Simulation summary

DFT (PBEsol) predicts that Ti2Ag in I4/mmm (on the lattice of Zr2Ag) has a nearest-neighbor distance averaged over all atoms of 2.970 Å and a Ti-site bond length averaged over the 12 nearest neighbours of 3.070 Å.
DFT (PBEsol) gives AlNbC2 in P63mc (on the lattice of GaNbC2) a nearest-neighbor distance averaged over all atoms of 2.031 Å and an Al-site bond length averaged over the 4 nearest neighbours of 2.067 Å.